First-principles data

DFT (r2SCAN) run on DyPdGa₂ [Cmcm] finished: enthalpy of formation = -0.87 eV atom⁻¹
DFT (r2SCAN) run on BiIn₂RuO₈ [Cmmm] finished: enthalpy of formation = -1.33 eV atom⁻¹
DFT (r2SCAN) run on RbPt(SO₄)₂ [P1̄] finished: enthalpy of formation = -1.34 eV atom⁻¹
DFT (r2SCAN) run on W2NiIr [Pmmm] finished: enthalpy of formation = -0.09 eV atom⁻¹
DFT (r2SCAN) run on TaZnAl [Imma] finished: enthalpy of formation = -0.33 eV atom⁻¹
DFT (r2SCAN) run on VW₂Mo [F4̄3m] finished: enthalpy of formation = -0.10 eV atom⁻¹
DFT (r2SCAN) run on TlUSbO₆ [Imma] finished: enthalpy of formation = -2.20 eV atom⁻¹
DFT (r2SCAN) run on MgRh4Sn6 [I-42m] finished: enthalpy of formation = -0.46 eV atom⁻¹
r2SCAN+rVV10 run on Fr₂AmCl₈ [C2/m] finished: enthalpy of formation = -1.79 eV atom⁻¹
r2SCAN+rVV10 run on Cd4TeSeS2 [I-42m] finished: enthalpy of formation = -0.68 eV atom⁻¹
DFT (r2SCAN) run on Nb₃Fe [P2₁/m] finished: enthalpy of formation = 0.13 eV atom⁻¹
DFT (r2SCAN) run on chlorosodalite (Na₄Al₃Si₃O₁₂Cl) finished: enthalpy of formation = -2.92 eV atom⁻¹; vs lab value: formation enthalpy -13458 kJ/mol for Na8Al6Si6O24Cl2 (sodalite, 298.15 K)